Calculated properties

PrNi2Sb2 (space group I4/mmm)
functional: r²SCAN
remark: not the ground state
density of states within about 0.2 eV of the Fermi energy: 1.346 states/eV per atom
spin polarization P close to the Fermi level: 66.75 %
largest local magnetic moment (spin contribution): 2.384 μ_B